Simulation summary

We ran RPBE + transition-state theory with r2SCAN vibrations on the Al adatom on Al-terminated L12 Al3Lu(110) (non-reconstructed surface, lowest-γ termination) (remark: the same calculation in r2SCAN missed its lab check on pure metals' adatoms; this ideal face wouldn't be stable in equilibrium) and found that its log10 of the defect's own diffusion coefficient in cm²/s at 300 °C (across [001]) is -7.4.
When a vacancy on the silicon sublattice (V$_{\mathrm{Si}}$) in cobalt disilicide (CoSi$_{2}$) (Fm-3m) is calculated with PBEsol + transition-state theory with r2SCAN vibrations (remark: the same calculation in r2SCAN missed its lab check on diffusion in compounds; the vibrations may not be converged with the k-points), the log10 of the defect's own diffusion coefficient in cm²/s at 300 °C is -16.1.
We ran PBEsol + transition-state theory with r2SCAN vibrations on V_Ti–V_Si complex in titanium monosilicide (TiSi) (Pnma) (remark: the same calculation in r2SCAN missed its lab check on diffusion in compounds) and found that its log10 of the defect's own diffusion coefficient in cm²/s at 300 °C (along b) is -12.5.
We ran RPBE + transition-state theory with r2SCAN vibrations on the Al adatom on Al/Zr-terminated L12 Al3Zr(100) (ideal cut, lowest-energy termination) (remark: the same calculation in r2SCAN missed its lab check on pure metals' adatoms) and found that its log10 of the defect's own diffusion coefficient in cm²/s at 300 °C is -5.2, its log10 of the surface mass-transport diffusivity δD in cm³/s at 100 °C (stoichiometric crystal) is -26.8, its log10 of the surface mass-transport diffusivity δD in cm³/s at 300 °C (stoichiometric crystal) is -20.6 and its log10 of the surface mass-transport diffusivity δD in cm³/s at 400 °C (stoichiometric crystal) is -18.9.
When Al vacancy in Zr3Al (Pm-3m) is calculated with PBEsol + transition-state theory with r2SCAN vibrations (remark: the same calculation in r2SCAN missed its lab check on diffusion in compounds), the log10 of the defect's own diffusion coefficient in cm²/s at 300 °C is -19.1.
When interstitial Al in PdAl (P213) is calculated with PBEsol + transition-state theory with r2SCAN vibrations (remark: the same calculation in r2SCAN missed its lab check on diffusion in compounds; its lowest form is Al on Pd's site plus Pd interstitial; the barrier is too low for transition-state theory), the log10 of the defect's own diffusion coefficient in cm²/s at 300 °C is -4.4.
When Ir on Al's site paired with one Al vacancy in IrAl (Pm-3m) is calculated with PBEsol + transition-state theory with r2SCAN vibrations (remark: the same calculation in r2SCAN missed its lab check on diffusion in compounds; an unusually small prefactor, for which the harmonic approximation is untested), the log10 of the defect's own diffusion coefficient in cm²/s at 300 °C is -19.1.
We ran PBEsol + transition-state theory with r2SCAN vibrations on the Ni vacancy on Ni/Si-terminated δ-Ni2Si(101) (non-reconstructed surface, lowest-γ termination) (remark: the same calculation in r2SCAN missed its lab check on pure metals' adatoms) and found that its log10 of the defect's own diffusion coefficient in cm²/s at 300 °C (along [010]) is -7.9, its log10 of the surface mass-transport diffusivity δD in cm³/s at 100 °C (along [010], stoichiometric crystal) is -24.8, its log10 of the surface mass-transport diffusivity δD in cm³/s at 300 °C (along [010], stoichiometric crystal) is -19.6 and its log10 of the surface mass-transport diffusivity δD in cm³/s at 400 °C (along [010], stoichiometric crystal) is -18.2.
When Ni–vacancy pair on the Al sublattice in Ni$_{5}$Al$_{3}$ (Cmmm) (axes labelled so that a is shorter than b) is calculated with RPBE + transition-state theory with r2SCAN vibrations (remark: the same calculation in r2SCAN missed its lab check on diffusion in compounds; a lower path may exist; a lower form of the defect may exist), the log10 of the defect's own diffusion coefficient in cm²/s at 300 °C (along a) is -17.6.
When the Si adatom on Pd-terminated Fe2P-type Pd2Si(10-11) (ideal cut, lowest-energy termination) is calculated with PBEsol + transition-state theory with r2SCAN vibrations (remark: the same calculation in r2SCAN missed its lab check on pure metals' adatoms; the vibrations may not be converged with the k-points; the crystal distorts easily, so it may depend on the cell; may be far off, as the crystal is nearly unstable; the path runs obliquely to this direction), the log10 of the defect's own diffusion coefficient in cm²/s at 300 °C (along [010]) is -8.7, the log10 of the surface mass-transport diffusivity δD in cm³/s at 100 °C (along [010], stoichiometric crystal) is -32.4, the log10 of the surface mass-transport diffusivity δD in cm³/s at 300 °C (along [010], stoichiometric crystal) is -24.6 and the log10 of the surface mass-transport diffusivity δD in cm³/s at 400 °C (along [010], stoichiometric crystal) is -22.5.
We ran r2SCAN + transition-state theory with r2SCAN vibrations on V_Rh–V_Si complex in rhodium monosilicide (RhSi) (Pnma) (remark: this method missed its lab check on diffusion in compounds; a lower path may exist) and found that its log10 of the defect's own diffusion coefficient in cm²/s at 300 °C (along a) is -14.8.
We ran PBEsol + transition-state theory with r2SCAN vibrations on a single Os vacancy on Al-terminated OsAl(111) (CsCl type) (non-reconstructed surface, lowest-γ termination) (remark: the same calculation in r2SCAN missed its lab check on pure metals' adatoms; may depend on the cell's size; this ideal face wouldn't be stable in equilibrium) and found that its log10 of the defect's own diffusion coefficient in cm²/s at 300 °C is -23.8.